First-principles data

| compound | symmetry | system | functional | remark | result |
|---|---|---|---|---|---|
| hafnium monocarbide | #225 | Ca replacing Hf (CaHf) | optB86b-vdW on r2SCAN geometries | not checked against measurements | solution energy (against bulk Ca and bulk Hf) 4.29 eV |
| CoCp(CO)2 adsorbed on amorphous HfO2 with 6.7 F per nm² | - | molecularly adsorbed at 0.84 per nm² | r2SCAN+rVV10 | not checked against measurements; one small patch, and a learned potential made the glass; the surface is metastable, as it has a lower form | adsorption energy (negative if bound) -1.32 eV |
| Si2Cl6 on the Si-terminated (110) surface of Mo3Si precovered with 5.9 Br/nm² | - | 1.35 nm² surface supercell | rev-vdW-DF2 | - | Cl-Si bond length within the adsorbate 2.05 Å; Si-Si bond length within the adsorbate 2.37 Å |
| a single N adatom on monolayer 1T-HfS2 | - | - | GGA-PBEsol | not checked against measurements; the adatom is metastable, as it's lower once it enters or rearranges the surface | adsorption energy from the free atom (negative if bound) -2.477 eV |
| diamond cubic Si | Fd-3m | Bi on Si's site next to interstitial Si, charge 0, spin 1/2, about Cs symmetry, nucleus: Si with 3 Si at 2.29 to 2.34 Å and 1 Bi at 2.53 Å, part of the defect, 2.53 Å from the atom with the most spin | DD-PBE0 on HSE06 geometries | - | net spin on the atom (in its Voronoi cell) 0.007 electrons |
| hydroxylated (101) face of α-cristobalite SiO2 with 4.9 OH nm⁻² present as single silanols | - | band of the O-H stretch of hydrogen-bonded OH bonded to Ge (the higher in wavenumber of 2 such; one mode per cell) at the reacting site before the step Ge-O-H* + Hf(NMe2)4 → Ge-O-Hf(NMe2)3* + HNMe2 (earlier: GeCl4 binds at O-H and loses Cl as HCl, then H2O replaces the grafted group's Cl with OH, releasing HCl (three times)), 1.6 nm² supercell | r2SCAN+rVV10 | such values missed their lab check in r2SCAN+rVV10 | harmonic wavenumber 3511 cm-1; harmonic wavenumber with D in place of H 2559 cm-1 |
| disilicon dinitride oxide | #36 | P–F defect pair (PSi–FO), charge -1, spin 1/2, about C1 symmetry, nucleus: Si with 1 O at 1.63 Å and 3 N at 1.70 to 1.73 Å, 4.7 Å from the atom with the most spin | DD-PBE0 on HSE06 geometries | this charge is never the stable one; the isotropic part lacks core polarization | isotropic ²⁹Si hyperfine coupling a -43.9 MHz; axial ²⁹Si hyperfine coupling b (A∥ = a + 2b) -2.29 MHz |
| alpha-aluminium oxide | #167 | Si–Ge defect pair (SiAl–GeAl), charge -2, C3 symmetry, local vibrational mode: the 2nd highest of 2 | PBEsol at r2SCAN's lattice | its lab check passed, but had no case like this; may lie within the host's longitudinal optical band | harmonic wavenumber 882 cm-1 |